RPBE predicts that cubic SnK2Br6 ((110) in-plane biaxial strain of -1.5%, no out-of-plane cell relaxation) has an energy relative to the unstrained structure of 1.572 meV/atom and an average in-plane stress (σxx + σyy)/2 (tensile > 0) of -0.472 GPa. PET-OMAD-S (machine-learned potential) gives antifluorite Mg2Ge a mean atomic volume of 21.4 Å^3/atom. DFT-LDA gives rhombohedral Sn4AgFe6 (R-3m) a magnetization M of 1.07 Bohr magnetons per atom. EAM (force field) predicts that Ni2Cu3Al2 (R3m) (remark: doubtful: it relaxed to a cell whose proportions differ from the given one's by over 8%) has a c44 of 21.32 GPa, a Poisson's ratio (Voigt–Reuss–Hill average) of 0.340, a vL (polycrystal) of 3.995 km/s, a polycrystalline transverse sound velocity of 1.967 km/s and a Debye temperature ΘD from the average sound velocity of 280.3 K. MACE-MPA-0 (machine-learned potential) gives trigonal Zn3MgS2Se2 (P3m1) a softest optical mode frequency at q = 0 (negative if unstable) of 44.15 cm^-1. GGA-PBEsol gives BaSrZr2O6 (Amm2) (+1.5% uniaxial strain along [010]) a unit cell dimension a of 8.299 Å, a length of lattice vector b of 5.972 Å, a c of 5.864 Å, a theoretical density of 5.753 g cm⁻³, a mean nearest-neighbour (NN) spacing of 2.212 Å and a shortest Sr–neighbor distance in the first coordination shell of 2.702 Å. GGA-PBE gives rock salt ScN (biaxially strained by +3% in the (001) plane) an electronic density of states near the Fermi level (within about 0.2 eV) of 0.018 states/eV per atom, an energy relative to the unstrained structure of 23.93 meV/atom and an average in-plane stress (σxx + σyy)/2 (tensile > 0) of 10.38 GPa. GGA-PBE gives rhombohedral ordered Mg0.5Cd0.5S (R3m) ((0001) in-plane biaxial strain of +2%, no out-of-plane cell relaxation) a hole conductivity effective mass (directional harmonic mean) of 0.472 m0, an energy relative to the unstrained structure of 7.231 meV/atom and an average in-plane stress (σxx + σyy)/2 (tensile > 0) of 2.368 GPa. GGA-PBE predicts that tetragonal ordered Hf0.5Ti0.5S2 (P-4m2) (remark: doubtful: the gap is so narrow that the bands may be inverted) has an average electron effective mass of 0.14 m0. PBE+D3 predicts that orthorhombic HgPbSSe (Pmm2) (external pressure of 6 GPa) has a mean atomic volume of 23.1 Å^3/atom. GGA-PBEsol predicts that cubic NiCoSi (F-43m) has a formation energy from the elements of -0.05 eV per atom. PET-OMat-S (machine-learned potential) gives Ti3AlC2 (P63/mmc) (+0.75% biaxial strain in the (0001) plane) a mean atomic volume of 12.9 Å^3/atom.